First-principles data

compound & space group & system & theory & remark & result \\
\hline
cubic Ti6Ir7Al16 & Fm-3m, #225 & (100) face, half a plane of Al termination above 4 Al and Ti and, on the other side, half a plane of Al termination above Ti4Ir3 & r²SCAN & - & avg. surface energy γs 2.17 J/m^2; isotropic part of the mean tensile surface stress 2.0 N/m \\
monoclinic PdSeO4 & C2/c, #15 & nitrogen on the oxygen site (N_O), site (0.02, 0.23, 0.08), multiplicity 8, Wyckoff letter f & HSE & - & ε(+/0) − Ev 0.80 eV; Ec − ε(+/0) 2.50 eV; ε(0/−) − Ev 2.65 eV; Ec − ε(0/−) 0.66 eV \\
cubic Ni2GaO4 & Fd-3m, #227 & neutral vacancy on the oxygen sublattice (V_O), O-rich growth conditions & r2SCAN+U & - & defect formation energy 2.5 eV \\
rhombohedral Cs3Tl2Cl9 & R-3c, #167 & (01-12) face, half a plane of CsCl termination above 2 Cl & r2SCAN+rVV10 & - & energy of occupied surface states above the valence band maximum 0.38 eV; scalar surface stress ½ Tr f (positive if tensile) 0.2 N/m \\
tetragonal Ca2Ge7O16 & P-4b2, #117 & (110) face, 4 O termination above 2 Ge, from the bulk band edges & HSE & - & electron affinity χ 4.1 eV \\
hexagonal La3HfBi5 & P63/mcm, #193 & Y in dilute solid solution & r2SCAN+rVV10 & it replaces La & solution energy E_sol at solute saturation 0.25 eV; ΔV on adding the solute -5.7 Å³ per solute atom \\
Ca2Ir2Si & C2/c & (001) surface, ending in half a plane of Si over Ca & r²SCAN & - & scalar surface stress ½ Tr f (positive if tensile) 1.9 N/m \\
tetragonal AgZn2AlS4 & I-42m, #121 & (001) face, half a plane of Zn termination above 2 S & r²SCAN & - & surface energy 0.6 J/m^2 \\
wurtzite ZnO & P63mc & S on O's site next to Sn on Zn's site & r²SCAN & - & metastable ε(+/0) − Ev 1.41 eV \\
monoclinic NaErO2 & C2/c, #15 & sodium-on-erbium antisite (Na_Er), 4e Wyckoff site, (x, y, z) = (0, 0.31, 0.25) & r2SCAN with HSE06 band edges & further charges may be stable; 4f levels left out & ε(−/2−) − Ev 1.60 eV; Ec − ε(−/2−) 4.27 eV \\
weberite-type Na2NiCrF7 & - & (010) face, half a plane of NaNiF termination above 2 F & r2SCAN+U & - & energy of occupied surface states above the valence band maximum 0.56 eV; E_CBM − ESS (lowest unoccupied surface state) 0.80 eV; scalar surface stress ½ Tr f (positive if tensile) 0.3 N/m \\
TiO2 & I41/amd & N migration by the interstitial mechanism, anatase, charge +3 & HSE & - & migration barrier in all three dimensions 1.75 eV \\